At the r2SCAN+rVV10 level, a 4-atom Pd cluster on bare β-Si3N4(0001) (lowest heaped or upright form) (remark: the surface is metastable, as it has a lower form) shows a r_min(Pd-Pd) within the cluster of 2.53 Å, a distance to the nearest surface N atom of 2.04 Å, a Q_Bader of the cluster of -0.06 e, a net Hirshfeld spin moment of the cluster of 1.5 μB and an E_adh (vs. isolated cluster at its as-adsorbed geometry, positive if bound) of 6.85 eV.